DFT results

Task: estimate the r²SCAN result for BeZn$_3$Te$_4$ (space group I$\bar{4}$2m, tetragonal).
Answer: static relative permittivity 10.0

Q: What does SevenNet-0 (machine-learned potential) give for HgBe$_4$Se$_2$Te$_3$ (space group R3m, rhombohedral)?
A: The incompressibility is 57 GPa.

Q: What does GGA-PBEsol give for Ba2LaTaO6 (space group C2/m) (remark: without LO-TO splitting)?
A: The highest Γ-point phonon frequency is 773 cm⁻¹.

Q: What does r²SCAN give for Ni$_4$Mg$_3$In$_5$ (space group P$\bar{4}$3m, cubic)?
A: The minimum optical phonon frequency ω$_{min}$ at the Γ point (imaginary modes negative) is 84.59 cm⁻¹.

Q: What does r²SCAN give for Rh$_2$PdZn$_3$ (space group P4/mmm, tetragonal)?
A: The atomic volume is 13.5 Å³ per atom.

Task: estimate the PET-MAD-S 1.6 (machine-learned potential) result for Mg$_2$LaCdP$_3$ (space group P6$_3$/mmc, hexagonal).
Answer: incompressibility 59 GPa

Q: What does GGA-PBEsol give for KReCl$_6$ (space group R$\bar{3}$, rhombohedral)?
A: The incompressibility is 12 GPa.

Task: estimate the HLE17 result for CdAgPO4 (space group I-4) (remark: doubtful).
Answer: m$_h$* (harmonic average over directions) 3.601 m₀